{"compound": "isolated slab of 6 cation layers cleaved from bulk Fm-3m fluorite CeO2 parallel to (100)", "system": "1 × (2 N replacing 3 O) per surface in a 29 Å² cell", "method": "r2SCAN+rVV10", "remark": "not checked against measurements; the k-mesh can miss a band edge", "depth of the bulk conduction band minimum below the mean vacuum level of the two faces [eV]": 3.41}
{"compound": "free-standing α-PbO2-type (Pbcn) GeO2(110) slab with 2 cation layers", "system": "indices based on a 4.3 × 5.3 × 4.8 Å unit cell, bare surfaces", "method": "r2SCAN+rVV10", "remark": "not checked against measurements; the k-mesh can miss a band edge", "depth of the bulk conduction band minimum below the mean vacuum level of the two faces [eV]": 5.53}
{"compound": "a free-standing (100) film of 6 cation layers cut from monoclinic (P21/c) HfO2", "system": "with 1 × (3 O replaced by 2 N) on each face per 27 Å² cell", "method": "r2SCAN+rVV10", "remark": "not checked against measurements; the k-mesh can miss a band edge", "depth of the bulk conduction band minimum below the mean vacuum level of the two faces [eV]": 1.40}